Calculated properties

## TaMn2Al (Fm-3m), (110) surface, 8.4 Å film
LDA results
remark: doubtful: it includes the strain energy of another functional's geometry
γ_surf: 3.07 J/m²

## ordered Zr₀.₅Ti₀.₅Si₂(010) surface (No. 11), film 5.4 angstroms in thickness
PBEsol results
remark: doubtful: it includes the strain energy of another functional's geometry
γ_surf: 1.89 J/m²

## CoFeB(010) surface (No. 46), film 5.0 angstroms in thickness
PET-OMat-S (machine-learned potential) results
γ_surf: 3.18 J/m²

## nickel diarsenide(001) surface (No. 15), film 7.9 angstroms in thickness
PBEsol results
γ_surf: 1.11 J/m²

## NbHfC₂(112̄0) surface (No. 166), film 9.7 angstroms in thickness
rev-vdW-DF2 results
remark: doubtful: it includes the strain energy of another functional's geometry
γ_surf: 3.72 J/m²

## WSiC₂(112̄0) surface (No. 186), film 7.7 angstroms in thickness
PBE results
remark: doubtful: it includes the strain energy of another functional's geometry
γ_surf: 1.93 J/m²

## GaLiHf(112̄0) surface (No. 187), film 8.8 angstroms in thickness
PBE results
γ_surf: 1.38 J/m²

## D022 Ga₃Nb(100) surface, film 5.7 angstroms in thickness
PET-OMAD-S (machine-learned potential) results
γ_surf: 1.62 J/m²

## NbScSi₂(100) surface (No. 31), film 7.4 angstroms in thickness
PET-OMat-S (machine-learned potential) results
γ_surf: 1.65 J/m²

## cobalt(110) surface (No. 225), film 11.0 angstroms in thickness
PBE results
remark: doubtful: it includes the strain energy of another functional's geometry
γ_surf: 2.47 J/m²
measured: Co (Fm-3m): mean surface energy 1.95 J/m² (solid-vapour, near melting point)

## monoclinic zirconia(010) surface (No. 14), film 5.2 angstroms in thickness
PET-MAD-S 1.6 (machine-learned potential) results
γ_surf: 2.53 J/m²
measured: ZrO2 (monoclinic, P21/c): mean surface energy 2.9 J/m² (surface enthalpy, hydrated surface, averaged over facets, calorimetry on nanoparticles)

## NaSbSeTe(112̄0) surface (No. 160), film 6.3 angstroms in thickness
SCAN results
remark: doubtful: it includes the strain energy of another functional's geometry
γ_surf: 0.47 J/m²